1. Nb2Fe3Rh in P63/mmc: r²SCAN lightness in the CIE L*a*b* color space 82, a* (CIELAB colour) 1, color parameter b* 2, CIE 1976 a,b chroma 2
2. AsP₂ in C2/m, monoclinic: r2SCAN+rVV10 4s orbital population per As atom (occupied states) 1.8, DOS-weighted average of E − EF over occupied As 4s states -10.11 eV, 4p orbital population per As atom (occupied states) 3.1, DOS-weighted average of E − EF over occupied As 4p states -2.84 eV, 3p orbital population per P atom (occupied states) 3.3, DOS-weighted average of E − EF over occupied P 3p states -4.01 eV
3. EuMnBi2 in I4/mmm: r2SCAN+rVV10 DOS-weighted average of E − EF over occupied Bi 6s states -11.02 eV, 6p orbital population per Bi atom (occupied states) 3.6, DOS-weighted average of E − EF over occupied Bi 6p states -2.59 eV
4. CuAlTeS in I2₁2₁2₁, orthorhombic: r²SCAN electron effective mass me* along the c direction 0.26 m_e, electron m* (∥ a) 0.27 m_e, electron effective mass along b 0.28 m_e
5. MgPt₂Si in Cmcm, orthorhombic: r²SCAN ⟨V_Bader⟩(Mg) 5.4 Å³, ⟨V_Bader⟩(Pt) 22.9 Å³, ⟨V_Bader⟩(Si) 10.4 Å³
6. Rb₃AuHCl in P2₁/m, monoclinic: r2SCAN+rVV10 Bader partial charge averaged over Rb sites 0.80 e, Bader partial charge averaged over Au sites -0.80 e, Bader partial charge averaged over H sites -0.76 e, Bader partial charge averaged over Cl sites -0.85 e
7. HfRh3Zn2 in P-3m1: r²SCAN average imaginary part of the interband relative permittivity (800–2500 nm) 29
8. Sr₂MgAu₄Si₃ in P4̄m2, tetragonal: r²SCAN E_f -0.57 eV atom⁻¹
9. AuTeO₄ in C2/m, monoclinic: r²SCAN tellurium electric field gradient (Vzz) -20.5 ×10²¹ V/m², asymmetry parameter of the electric field gradient at Te 0.43
10. Nb₃AuSn in P2₁/m, monoclinic: r²SCAN unscreened Drude ħω_p 2.56 eV, smallest eigenvalue of the unscreened plasma frequency tensor 2.21 eV, energy of the lowest plasmon mode 16.22 eV, solar absorptance at zero transmittance 41 %, visible transmittance T_vis at a film thickness of 10 nm 18 %, energy width ΔE of the hyperbolic window 0.00 eV
11. Ca₂RhSb₂ in C2/m, monoclinic: r2SCAN+rVV10 4d orbital population per Rh atom (occupied states) 8.7, DOS-weighted average of E − EF over occupied Rh 4d states -2.35 eV, 5s orbital population per Sb atom (occupied states) 1.7, DOS-weighted average of E − EF over occupied Sb 5s states -9.94 eV, 5p orbital population per Sb atom (occupied states) 4.1, DOS-weighted average of E − EF over occupied Sb 5p states -3.25 eV
12. YCoAg in Cmcm: r²SCAN E_f -0.16 eV atom⁻¹